DFT-PBEsol run on La2NiVO6 (P4/mmm) finished: lattice parameter along the a axis = 3.821 Å, cell parameter along the c axis = 7.719 Å, D_calc = 7.125 g/cm3, mean nearest-neighbour (NN) spacing = 2.055 Å
DFT-PBE run on C14 Laves phase NbFe2, +1% biaxial strain parallel to (0001) finished: average DOS within approximately ±0.4 eV of the Fermi level = 1.385 states/eV per atom, spin polarisation near the Fermi level = -5.84 %, max. atomic spin moment m_s = 1.419 μ_B, strain energy per atom = 2.330 meV per atom, mean biaxial stress (tension positive) = 3.375 GPa
SevenNet-l3i5 (machine-learned potential) run on TiCu (R-3m) finished: min. optical phonon freq. at Γ (imag. as negative) = 108.7 cm^-1
GLLB-SC run on Ruddlesden-Popper Sr2ZrO4 (I4/mmm), [001] axis strained uniaxially by -0.8% (remark: doubtful) finished: hole conductivity effective mass (directional harmonic mean) = 1.634 m_0
DFT-PBEsol run on AgI (Fm-3m), +1.6% biaxial strain in the (001) plane finished: strain energy per atom = 2.942 meV per atom, mean biaxial stress (tension positive) = 1.055 GPa
DFT-PBEsol run on Pd3AuSn2 (P-3m1), [1-100] axis strained uniaxially by +2% finished: volume = 17.1 A^3/atom
DFT-PBEsol run on PdAuAl4 (R-3m), at 10 GPa finished: average DOS within approximately ±0.2 eV of the Fermi level = 0.329 states/eV per atom
PET-OMat-S (machine-learned potential) run on Ni3AgCu2Sn2 (Pmm2), +3.6% biaxial strain in the (001) plane, other dimensions held finished: strain energy per atom = 28.70 meV per atom, mean biaxial stress (tension positive) = 8.045 GPa